Task: estimate the r2SCAN result for CdCu$_{2}$GeS$_{3}$Te (Cm, No. 8).
Answer: hole polaron effective mass 0.63 m0

Task: estimate the r2SCAN result for amorphous Zr75N25 (remark: a learned potential made the glass).
Answer: elastic modulus 117.133 GPa

Task: estimate the r2SCAN+rVV10 with HSE06 band edges result for a native tin interstitial in CdP$_{2}$Sn chalcopyrite (growth conditions most conducive to defect formation) (remark: further charges may be stable).
Answer: formation energy at the VBM for charge state +4 1.51 eV and formation energy at the VBM for charge state +3 1.79 eV

Task: estimate the r2SCAN+rVV10 result for C$_{11}$H$_{13}$N$_{5}$ (P$\bar{1}$, No. 2).
Answer: average net Bader charge per H atom 0.08 e

Q: What does r2SCAN with spin–orbit coupling give for Ti5VFe4 (P4/mmm)?
A: The MCA constant is 0.028 MJ/m³ and the MAE is 0.023 meV per magnetic atom.

Task: estimate the r2SCAN with spin–orbit coupling result for Ba$_{2}$MnO$_{6}$Sn (Fm$\bar{3}$m, No. 225).
Answer: orbital magnetic moment of manganese with spins along c -0.018 Bohr magnetons and m$_{L}$(Mn) with spins along the a direction -0.018 Bohr magnetons

Task: estimate the r2SCAN result for Cu$_{2}$HgSSe$_{3}$Si (Cm, No. 8).
Answer: mercury electric field gradient (V$_{zz}$) 14.9 ×10²¹ V/m² and mercury electric field gradient (EFG) asymmetry parameter 0.47

Q: What does r2SCAN with HSE06 band edges give for Nb on Ti's site in Ruddlesden-Popper Sr2TiO4 (I4/mmm) (in the growth that favours it most) (remark: further charges may be stable; Its formation energy is below zero at every Fermi level, so either the crystal takes up this defect in bulk, or a competing phase that would limit it isn't listed)?
A: The energy of defect formation with the Fermi level at the gap centre is -1.86 eV.